Calculated properties

chalcopyrite ZnSiP2 in I-42d
functional: r²SCAN, quasi-harmonic to first order
r²SCAN orientation-averaged coefficient of linear thermal expansion at 300 K: 5.3 ppm/K
mean linear CTE (300–1000 K, r2SCAN): 6.4 ppm/K
mode-averaged Grüneisen parameter at 300 K calculated with the r²SCAN functional: 0.81
αV BT (300 K, r²SCAN): 1.47 MPa/K
experiment: linear thermal expansion coefficient = 4.4 10⁻⁶/K (chalcopyrite, polycrystal, 298 K)